Computed values

According to DFT (r2SCAN), an O atom (bonded to 2 In and 1 Ga; 3.66 Å from the defect) at an O vacancy holding two H (charge +2; as one H on metal and a hydroxyl; the missing O was bonded to 2 Ga and 1 Zn; nearest metals Ga at 1.9 Å, Ga at 1.9 Å, Zn at 2.6 Å, In at 3.6 Å and Ga at 3.8 Å) in low-density amorphous InGaZnO₄ (5.24 g/cm³) (remark: not checked against measurements; a learned potential made the glass; without the cell's charged background, about 0.2 eV higher per unit of positive charge; with the core hole its sign may differ) has an initial-state O 1s binding-energy shift (relative to its element's mean in the defect-free film) of -0.10 eV and an initial-state O 1s binding-energy shift (relative to the same atom without the defect) of -0.08 eV.